Simulation summary

With r2SCAN meta-GGA, we obtain for a neutral Ni vacancy in Ca3Ni2Sb4Zn2 in P-3m1 (calculated in a cell of 33 atoms) a N(E) within ~0.4 eV of E_F of 0.476 states/eV per atom, a degree of spin polarisation around E_F of -21.28 %, a net μ_spin per cell of 1.723 Bohr magnetons and a largest local spin magnetic moment μ_spin of 0.286 Bohr magnetons.
With PET-OMat-S (machine-learned potential), we obtain for the (001) face of Co4GaSe8 in F-43m (5.0 Å slab) a surface energy of 0.21 J m-2.
Calculations on the (001) surface of CoNi2 in Immm (11.0 Å film) with r2SCAN meta-GGA (remark: doubtful: it includes the strain energy of another functional's geometry) yield a surface energy of 2.54 J m-2.
With r2SCAN meta-GGA, we obtain for the (11-20) face of AsBr6KLi2 in R-3 (13.4 Å slab) an E_vac − E_VBM of 6.95 eV.
Calculations on neutral antisite Ti on the Co sublattice in Al3Co2Ti in P4/mmm (calculated in a cell of 24 atoms) with AM05 yield a N(E) within ~0.4 eV of E_F of 0.715 states/eV per atom.
Calculations on the (001) face of rock-salt SbU (12.2 Å slab) with DFT-LDA yield a surface energy of 0.87 J m-2.
With r2SCAN meta-GGA, we obtain for a neutral Cu interstitial in Sn2Ge3Te5 in Cm (40-atom cell) (remark: doubtful: the result may have an error that comes from the set-up or the analysis) a maximum atomic displacement in the host lattice of 0.690 angstrom.
Calculations on the (100) face of CdHg4S2Se3 in I-4m2 (8.5 Å slab) with TASK yield a theoretical lowest direct bandgap of 1.362 eV.
With DFT-LDA, we obtain for the (100) face of Ag2AsNaO4 in I-42m (12.3 Å slab) an E_vac − E_VBM of 6.05 eV.
Calculations on Pt substituting for Co in D019 WCo3 in P63/mmc (1 in 18) with optB88-vdW yield a N(E) within ~0.4 eV of E_F of 0.837 states/eV per atom, a degree of spin polarisation around E_F of -5.13 %, a net μ_spin per cell of 4.288 Bohr magnetons and a largest local spin magnetic moment μ_spin of 0.339 Bohr magnetons.
Calculations on the (110) surface of Nb5In in P4/mmm (4.8 Å film) with PET-OMAD-S (machine-learned potential) yield a surface energy of 1.81 J m-2.
With r2SCAN meta-GGA, we obtain for neutral antisite Al on the Ge sublattice in Al2GeO4 in Ama2 (42-atom simulation cell, with respect to the elemental phases) a ΔE_f of -1.48 eV.
Calculations on the (100) surface of Cs2CuAuCl6 in I4/mmm (14.2 Å film) with GGA-PBEsol yield an E_vac − E_VBM of 5.92 eV.
With MS0, we obtain for Al substituting for Ge (site 3 of 7) in Sn3Ge7Si2 in Cm (1 in 21) (remark: doubtful: it includes the strain energy of another functional's geometry) an energy of substitution of 0.10 eV.
Calculations on Hf substituting for Ti in Ti2Rh4Ni2B in I4/mmm (1 in 8) with r2SCAN meta-GGA yield a lattice parameter a of 5.563 angstrom, a lattice parameter c of 7.395 angstrom, an average bond length at the dopant site (12 nearest neighbors) of 2.766 angstrom and a volumetric strain based on volume per atom of 0.853 %.
Calculations on a neutral Au self-interstitial in AlAu2Ba6 in Fmmm (27-atom simulation cell, with respect to the elemental phases) with GGA-PBEsol yield a ΔE_f of -0.82 eV.
Calculations on Mg5Ni4Sr2Zn in Cmmm with GGA-PBEsol yield a V/N of 19.4 Å^3/atom.
With HSE06 hybrid DFT, we obtain for Sn substituting for Bi in a sheet of MgBi2Te4 (1 in 8) a theoretical maximum gap around the Fermi energy of 0.848 eV and a theoretical ε(lowest unoccupied) − ε(highest occupied) of 0.000 eV.
Calculations on Ag3Ba2In6 in P-62m with r2SCAN meta-GGA yield a lattice parameter a of 8.677 angstrom, a lattice parameter c of 4.696 angstrom, a ρ_calc of 6.980 g/cm³, an average nearest-neighbour interatomic distance of 2.949 angstrom and a min. internuclear distance of 2.772 angstrom.
Calculations on Hf2S in P-3m1 with AM05 yield a N(E) within ~0.4 eV of E_F of 0.314 states/eV per atom.
With HSE06 hybrid DFT, we obtain for Cu incorporated on the Mg sublattice in CMgTi3 in Pm-3m (substitution level 1/7) an energy of substitution of -0.15 eV.
Calculations on Zr substituting for Sc in Sc2SbTe in R-3m (1 in 14) with GGA-PBEsol yield an energy of substitution of 1.00 eV.
Calculations on the (11-20) face of PbSb2O6-type MnO6Sb2 (5.2 Å slab) with HSE06 hybrid DFT (remark: doubtful: the cell's symmetry or starting geometry may have kept it from a lower structure) yield a largest local spin magnetic moment μ_spin of 2.740 Bohr magnetons.
With PBEsol+DMFT, we obtain for Al5Co2Ir2Pt in Cm a maximum short-time (τ = 0) d-shell moment of 1.366 Bohr magnetons.